Within transition-state theory on r2SCAN+rVV10, tricarbonyl(cycloheptatriene)molybdenum adsorbed on a full inhibitor layer of butylphosphonic acid (bound by BuPO3H2 + OH* → PC4H10O3* + H2O; 5.4 per nm²), less one molecule per cell, on amorphous Al2O3 with 7.2 OH per nm² (1.11 nm² cell) (remark: not checked against measurements; one patch of a glass that a learned potential made; the reference layer relaxed to a lower form; the slab has a lower form; with estimated vibrations) is found to have a kB T² d ln k_des/dT for molecular desorption at 250 °C of 0.64 eV, a log10(A_des / s⁻¹) for molecular desorption at 250 °C of 17.9, a lg(k_des/s⁻¹), molecular desorption, T = 150 °C of 10.2, a lg(k_des/s⁻¹), molecular desorption, T = 250 °C of 11.7 and a lg(k_des/s⁻¹), molecular desorption, T = 350 °C of 12.7. Within transition-state theory on optB88-vdW//r2SCAN+rVV10, H2 adsorbed on amorphous Si3N4 with 4.3 NH2 and 4.3 NH per nm², carrying the product of RuO4 → RuO4* (with new covalent bonds) (1.16 nm² cell) (remark: not checked against measurements; one patch of a glass that a learned potential made; the precursor's own reaction is doubtful; the slab has a lower form) is found to have a kB T² d ln k_des/dT for molecular desorption at 250 °C of 0.02 eV, a lg(k_des/s⁻¹), molecular desorption, T = 150 °C of 12.7, a lg(k_des/s⁻¹), molecular desorption, T = 250 °C of 12.7, a lg(k_des/s⁻¹), molecular desorption, T = 350 °C of 12.7 and a lg(k_des/s⁻¹), molecular desorption, T = 450 °C of 12.7. Tetrakis(tert-butoxo)hafnium adsorbed on a full inhibitor layer of acetic acid (bound by AcOH + OH* → C2H3O2* + H2O; 3.4 per nm²) on a-SiO2 with an OH site density of 4.1 sites/nm² (1.45 nm² of surface per supercell) was studied in transition-state theory on optB88-vdW//r2SCAN+rVV10 (remark: not checked against measurements; one patch of a glass that a learned potential made; the slab has a lower form; with estimated vibrations), where its kB T² d ln k_des/dT for molecular desorption at 250 °C equals 1.53 eV, its lg(k_des/s⁻¹), molecular desorption, T = 150 °C equals 4.6, its lg(k_des/s⁻¹), molecular desorption, T = 250 °C equals 8.1 and its lg(k_des/s⁻¹), molecular desorption, T = 350 °C equals 10.4. Within transition-state theory on optB88-vdW//r2SCAN+rVV10, (2,4-dimethylpentadienyl)(ethylcyclopentadienyl)ruthenium adsorbed on W(110) (clean surface) (1.13 nm² of surface per supercell) (remark: not checked against measurements; crowded by its periodic images; the adsorbed molecule has a nearly broken bond) is found to have a kB T² d ln k_des/dT for molecular desorption at 250 °C of 3.69 eV, a lg(k_des/s⁻¹), molecular desorption, T = 150 °C of -23.9, a lg(k_des/s⁻¹), molecular desorption, T = 250 °C of -15.5, a lg(k_des/s⁻¹), molecular desorption, T = 350 °C of -9.8 and a lg(k_des/s⁻¹), molecular desorption, T = 450 °C of -5.7. HfCl4 adsorbed on a full inhibitor layer of 2,2,6,6-tetramethyl-3,5-heptanedione (enol) (bound by Hthd + OH* → C11H19O2* + H2O; 1.7 per nm²), less one molecule per cell, on a-HfO2 with an OH site density of 6.7 sites/nm² (1.19 nm² of surface per supercell) was studied in transition-state theory on HSE06-D3(BJ)//r2SCAN+rVV10 (remark: not checked against measurements; one patch of a glass that a learned potential made; with estimated vibrations), where its kB T² d ln k_des/dT for molecular desorption at 250 °C equals 2.99 eV, its lg(k_des/s⁻¹), molecular desorption, T = 150 °C equals -17.5, its lg(k_des/s⁻¹), molecular desorption, T = 250 °C equals -10.6 and its lg(k_des/s⁻¹), molecular desorption, T = 350 °C equals -6.0. Tricarbonyl(cycloheptatriene)molybdenum adsorbed on a full inhibitor layer of acetylacetone (enol) (bound by Hacac → C5H7O2* + ½ H2; 3.3 per nm²), less one molecule per cell, on Mo(110) (clean surface) (1.54 nm² of surface per supercell) was studied in transition-state theory on r2SCAN+rVV10 (remark: not checked against measurements; with estimated vibrations), where its kB T² d ln k_des/dT for molecular desorption at 250 °C equals 1.68 eV, its log10(A_des / s⁻¹) for molecular desorption at 250 °C equals 20.7, its lg(k_des/s⁻¹), molecular desorption, T = 150 °C equals 0.7, its lg(k_des/s⁻¹), molecular desorption, T = 250 °C equals 4.6 and its lg(k_des/s⁻¹), molecular desorption, T = 350 °C equals 7.1. (benzene)(1,3-cyclohexadiene)ruthenium adsorbed on a full inhibitor layer of acetylacetone (enol) (bound by Hacac → C5H7O2* + ½ H2; 2.5 per nm²) on Ru(0001) (clean surface) (1.57 nm² of surface per supercell) was studied in transition-state theory on optB88-vdW//r2SCAN+rVV10 (remark: not checked against measurements; with estimated vibrations), where its kB T² d ln k_des/dT for molecular desorption at 250 °C equals 0.91 eV, its lg(k_des/s⁻¹), molecular desorption, T = 150 °C equals 7.1, its lg(k_des/s⁻¹), molecular desorption, T = 250 °C equals 9.2 and its lg(k_des/s⁻¹), molecular desorption, T = 350 °C equals 10.5. Within transition-state theory on r2SCAN+rVV10, Mo(CO)6 adsorbed on NH-functionalized TiN(111) with all sites of the next N plane taken by NH (0.93 nm² of surface per supercell) (remark: not checked against measurements) is found to have a kB T² d ln k_des/dT for molecular desorption at 250 °C of 0.36 eV, a log10(A_des / s⁻¹) for molecular desorption at 250 °C of 16.3, a lg(k_des/s⁻¹), molecular desorption, T = 150 °C of 12.0 and a lg(k_des/s⁻¹), molecular desorption, T = 250 °C of 12.9. Within transition-state theory on rev-vdW-DF2//r2SCAN+rVV10, bis(ethylcyclopentadienyl)ruthenium adsorbed on a full inhibitor layer of butanethiol (bound by BuSH → C4H9S* + ½ H2; 6.1 per nm²), less one molecule per cell, on bare Cu(111) (1.48 nm² cell) (remark: not checked against measurements; with estimated vibrations) is found to have a kB T² d ln k_des/dT for molecular desorption at 250 °C of 0.57 eV, a lg(k_des/s⁻¹), molecular desorption, T = 150 °C of 11.4 and a lg(k_des/s⁻¹), molecular desorption, T = 250 °C of 12.7.